HfO2 in Pca21, C on Hf's site by r2SCAN with HSE06 band edges (remark: the host's gap may be too narrow; the carriers probably lie mostly on the host's atoms) -> ε(2−/0) − Ev 4.07 eV, Ec − ε(2−/0) 2.01 eV
a-InGaZnO4 obtained at a quenching rate of 3 K ps⁻¹, O atom (neighbours Ga at 1.94 Å (which has 5 O), In at 2.08 Å (5 O), In at 2.20 Å (6 O), In at 2.24 Å (6 O)), undefected host, quenched structure no. 4, broadening width 1 eV, energies corrected to reproduce the experimental peak in ZnO by LAK with a full core hole on r2SCAN geometries (remark: not checked against measurements; a learned potential made the glass) -> O K-edge XANES peak height (absolute cross section, peak 1 of 2) 1.05 Mb, peak absorption cross section at the oxygen K edge (2nd peak out of 2) 0.84 Mb
clean W(110), ordered monolayer of the alcohol C12H26O (R-OH → RO* + ½ H2, R = dodecyl), molecules packed at 3.54 per nm², 1 to a cell by rev-vdW-DF2 (remark: this kind of calculation missed its lab check) -> molecular layer thickness, taken as the vertical distance from the uncoated surface's top atom to the layer's top atom, H not counted 11.2 Å
adsorbate-free AlN(10-10), neutral Be atom on Al's site, 1.23 nm² simulation cell by HSE06-D3(BJ)//r2SCAN+rVV10 (remark: r2SCAN+rVV10 missed its lab check; a carrier lies partly on the slab's underside; includes a rearrangement of the surface; may include the trapping of the dopant's carrier) -> segregation energy from the sixth atomic layer to the second atomic layer, negative if favourable -0.82 eV, energy change on moving the atom from the sixth to the fourth layer -0.62 eV
freestanding (-111)-oriented monoclinic Hf0.5Zr0.5O2 (P21/c) thin film with a thickness of 5 cation layers, alternating Hf/Zr layers, 1 substitution(s) of 2 F for one O per 44 Å² cell on each side by r2SCAN+rVV10 (remark: not checked against measurements; the k-mesh can miss a band edge) -> electron affinity χ referenced to the bulk CBM on the side with the higher vacuum level 3.14 eV, EA (bulk band edge, lower-vacuum-level surface) 3.06 eV
W_4/θ-TaN(0001) with 1 ML NH occupying the next N sites, unreacted with the surface by r2SCAN+rVV10 (remark: this method missed its lab check; rests on an intact structure that is metastable against reacting with the surface; the program warned about an electronic state; the slab's magnetism may be an artefact; an idealized termination; the flat form isn't level) -> energy of the heaped or upright form less the flat-lying form -3.34 eV
PdAl in P213, cubic, random distribution of aluminum vacancies, defect-to-lattice-site ratio 6.2:100, corresponding to 12% of the aluminum positions by r2SCAN on PBEsol geometries -> approx. Al share of PDOS(EF) 15 %, approx. Pd share of PDOS(EF) 85 %
Mo_4/α-Al2O3(0001) (clean surface), lowest total energy among the structures sampled, no cluster-surface reaction by rev-vdW-DF2 (remark: the same calculation in r2SCAN+rVV10 missed its lab check) -> Eb = [n E_adatom/slab − E_cluster/slab − (n − 1) E_slab]/n 2.62 eV, energy required to detach a single atom from the cluster onto the bare surface as an isolated adatom 3.26 eV, formation energy per atom relative to the bulk metal 2.56 eV, cluster binding energy per atom with respect to atoms in vacuum (> 0 if bound) 4.20 eV, fragmentation energy, N → 2 + 2 atoms, both fragments adsorbed 3.11 eV